crystal & symmetry & theory & remark & result \\
\hline
In$_{3}$ZrSc$_{2}$ & P4/mmm & DFT (r2SCAN) & - & C11 126 GPa; C12 54.0 GPa; C13 62.1 GPa; C33 123 GPa; C44 67.6 GPa; C66 44.0 GPa \\
SnCuCo$_{2}$Ge & Pmma & DFT (r2SCAN) & - & average partial charge on cobalt by Bader partitioning -0.18 e; average partial charge on copper by Bader partitioning -0.02 e; average partial charge on tin by Bader partitioning 0.40 e; average partial charge on germanium by Bader partitioning -0.01 e \\
CuNa$_{2}$F$_{6}$ & P2$_{1}$/c & DFT (r2SCAN) & - & electron effective mass at 7° from the normal to the ab plane 33 m_e \\
Ti8MnAl2 & Immm & DFT (r2SCAN) & - & C44 48.4 GPa; C55 75.2 GPa; C66 57.4 GPa \\
Ga$_{5}$Au$_{3}$Ca$_{2}$ & Ibam & DFT (r2SCAN) & - & avg. Bader vol. (Ca) 14.4 Å^3; avg. Bader vol. (Au) 27.2 Å^3; avg. Bader vol. (Ga) 17.9 Å^3 \\
Sr3La2N4 & C2/m & DFT (r2SCAN) & - & Sr 4d partial density of states at the Fermi level per eV per Sr atom 0.029; La 5d partial density of states at the Fermi level per eV per La atom 0.022; La 4f partial density of states at the Fermi level per eV per La atom 0.007; N 2p partial density of states at the Fermi level per eV per N atom 0.15 \\
CrCuTeO$_{6}$ & P4$_{2}$nm & r2SCAN+U & - & cell volume per atom 10.3 Å³ per atom \\
GaIn$_{3}$Rh$_{3}$ & R-3m & DFT (r2SCAN) & - & mean imaginary dielectric constant ε₂ due to interband transitions at wavelengths of 800 to 2500 nm 46 \\
Al$_{6}$Ta$_{7}$ & R-3m & DFT (r2SCAN) & metallic, and in good metals electrons carry most of the heat & ratio of bulk to shear moduli (K/G) 1.80; longitudinal wave velocity 5.28 km/s; speed of sound (transverse waves) 2.99 km/s; average speed of sound 3.32 km/s; Debye temperature 388 K; κ$_{L}$,min 0.97 W/m-K \\
IrHf$_{4}$As & P4/mcc & DFT (r2SCAN) & - & reflectance at a wavelength of 450 nm 47 %; reflectance at a wavelength of 550 nm 46 %; reflectance at a wavelength of 633 nm 54 %; reflectance at a wavelength of 650 nm 54 % \\
LaSnGe & Cmcm & DFT (r2SCAN) & - & cell volume per atom 27.1 Å³ per atom \\
C26H14Cl2N2O4 & P-1 & r2SCAN+rVV10 & - & average partial charge on carbon by Bader partitioning 0.22 e; average partial charge on hydrogen by Bader partitioning 0.18 e; average partial charge on oxygen by Bader partitioning -1.21 e; average partial charge on nitrogen by Bader partitioning -1.38 e; average partial charge on chlorine by Bader partitioning -0.26 e \\